DFT results

Within r²SCAN, a Zn atom (bonded to 4 O; 3.24 Å from the defect) at interstitial H (charge -1; as a hydroxyl; nearest metals Zn at 2.5 Å, Ga at 2.6 Å, Zn at 2.6 Å, Ga at 2.8 Å and In at 2.8 Å) in amorphous InGaZnO4 (cooled at 270 K/ps) (remark: such values missed their lab check; a learned potential made the glass; it may ionize in a larger cell; metals trap two of the electrons, and in HSE06 such forms are almost never as stable as charge +1) is found to have a nuclear quadrupole coupling constant C_Q of ⁶⁷Zn of -28.4 MHz and an EFG asymmetry parameter η of 0.61.